Compound	System	Theory	Remark	Result
α-cristobalite SiO2(101) with 4.9 Si-H per nm²	etch step (*O)3SiH + HF(g) → (*O)2SiHF + *OH (HF breaking the Si-O back bond), in-plane cell area of 1.63 nm²	r2SCAN+rVV10	not checked against measurements	E_ads of the reactant (negative if bound) -0.35 eV; reaction energy ΔE_r (product relative to isolated reactants) 0.02 eV; E(product) − E(separated reactants) at the best site found -0.42 eV
H-covered Si(001)-2×1 with unrebonded SB steps	reaction GeH4(g) + H* → GeH3* + H2(g) (exchange with a surface group; the molecule's Ge atom gives one of its own H atoms to the leaving group, and takes the surface's) at a surface Si atom at a step's edge, 4.73 nm² cell	RPBE//r2SCAN+rVV10	not checked against measurements	reactant adsorption energy (negative if bound) 0.18 eV; net reaction energy including product desorption, from separated reactants to separated products 0.24 eV; energy of reaction from isolated reactants to adsorbed products, before any product desorbs 0.24 eV; energy needed to release the adsorbed product into the gas phase -0.01 eV